Calculated properties

crystal, case, theory, result
[PtCl5(H2O)]- in aqueous media, "octahedral, singlet", B3LYP-D4/C-PCM with 12 explicit outer waters, mean bond length from Pt to Cl 2.357 Å; mean bond length from Pt to water 2.077 Å; number of hydrogen bonds donated to the outer waters 2; number of hydrogen bonds accepted from the outer waters 5
[PtCl4(OH)2]2− in water, "octahedral, singlet", B3LYP-D4/C-PCM with 12 explicit outer waters, mean bond length from Pt to Cl 2.364 Å; mean bond length from Pt to hydroxide 2.024 Å; number of hydrogen bonds donated to the outer waters 0.00; number of hydrogen bonds accepted from the outer waters 8
[PtCl4(H2O)2] (solvent: water), "octahedral, singlet", B3LYP-D4/C-PCM with 12 explicit outer waters, mean bond length from Pt to Cl 2.338 Å; mean bond length from Pt to water 2.079 Å; number of hydrogen bonds donated to the outer waters 4; number of hydrogen bonds accepted from the outer waters 3
[PtCl2(OH)3(H2O)]- in aqueous media, "octahedral, singlet", B3LYP-D4/C-PCM with 12 explicit outer waters, mean bond length from Pt to Cl 2.365 Å; mean bond length from Pt to hydroxide 2.007 Å; mean bond length from Pt to water 2.069 Å; number of hydrogen bonds donated to the outer waters 4; number of hydrogen bonds accepted from the outer waters 7